Calculated properties

- elementary step cyclo[C(CH(CH3)2)CH2CH2CH(CH3)CH2CH2]* -> cyclo[C(CH(CH3)2)CH2CH2CH(CH3)CH2CH]* + H* on the Ru(0001) surface: rev-vdW-DF2 (remark: this method missed its lab check) ETS − EIS, with the adsorbed reactant as initial state 0.53 eV
- splitting of chemisorbed Mo(CH2CHCH) into a molybdenum adatom and adsorbed CH2CHCH on Mo(110): r2SCAN+rVV10//rev-vdW-DF2 (remark: the same calculation in rev-vdW-DF2 missed its lab check) ETS − EIS, with the adsorbed reactant as initial state 0.38 eV